First-principles data

Formula	Symmetry	Theory	Mean atomic volume [Å3/atom]
monoclinic W$_{2}$Ru$_{3}$Os$_{3}$ intermetallic	Pm	DFT-r2SCAN	14